r²SCAN predicts that SrSe2 (C2/c) has a calculated bandgap of 0.9 eV.
HSE06 predicts that Ag2ZnGeS2Te2 (Fmm2) has a calculated bandgap of 0.2 eV.
HISS gives HfAuAg2 (I4/mmm) a calculated bandgap of 0.0 eV.
HSE06 predicts that TiIrBi (F-43m) (lattice fixed to that of TiCoBi) has a calculated bandgap of 1.8 eV.
HSE06 predicts that SrLu2Se4 (Fd-3m) has a calculated bandgap of 3.3 eV.
r²SCAN gives Sr5Mg (R32) a calculated bandgap of 0.0 eV.
DD-RSH-CAM+SOC gives IrSbP (P21/c) (-3% equibiaxial strain in (001)) a calculated bandgap of 1.0 eV.
LDA predicts that MoCl6 (P-31m) (at p = 2 GPa) has a calculated bandgap of 0.6 eV.
HSE06 gives KAlO2 (P63/mmc) a calculated bandgap of 6.3 eV.
SCAN+rVV10 predicts that HfSn2Se6 (C2/m) has a calculated bandgap of 0.3 eV.
r²SCAN+D3(BJ)-ATM predicts that Ti3AuN (Pm-3m) (+2% equibiaxial strain in (001)) has a calculated bandgap of 0.0 eV.
HSE06 gives La3AlO (Pm-3m) (+1.12% shear strain between [110] and [001]) a calculated bandgap of 0.0 eV.